Crystal, Space group, Functional, ΔE_f [eV per atom]
LaInOTe, R3m, MACE-MPA-0 (machine-learned potential), -1.82